Simulation summary

| Formula | Symmetry | Theory | Near-Fermi-level density of states (DOS, window half-width ≈ 0.2 eV) [states/eV per atom] |
|---|---|---|---|
| trigonal NbSSe | P3̄m1 | r2SCAN meta-GGA | 0.854 |